First-principles data

Q: What does PET-OMat-S (machine-learned potential) give for Zn7HgSe7Te (P3m1) (-2% uniaxial strain along [0001])?
A: The E_strain is 2.700 meV atom⁻¹ and the σ (uniaxial, tension positive) is -1.729 GPa.

Task: estimate the r2SCAN+rVV10 result for 1T-SiTe2 (P-3m1).
Answer: N(E) within ~0.2 eV of E_F 0.413 states/eV per atom and mean magnitude of the group velocity on the Fermi surface 5.123 10⁵ m/s

Task: estimate the r²SCAN result for rhombohedral Zr6CBi (#148) (on the lattice of Zr6CSb).
Answer: average nearest-neighbor distance 2.370 Å and mean Bi-site bond distance (CN = 12) 3.215 Å

Q: What does rVV10 give for triclinic C54H58Ge2 (#2)?
A: The volume per atom is 9.2 Å³/atom.